Simulation summary

TASK gives interstitial O near the interface of amorphous ZrO2 on amorphous Al2O3 (2.7 Å into the amorphous ZrO2 from interface 1, bonded to 1 Al + 1 O at charge +2, bonded to 3 Al at charge -2) (remark: one site in one model; the glass itself may hold the carrier; includes a wider rearrangement of the stack; the defect moves or rebonds away from this site; its depth differs with its charge; the same calculation in HSE06 missed its lab check) a +1/0 trap level above the valence band edge of amorphous ZrO<sub>2</sub> of 0.50 eV.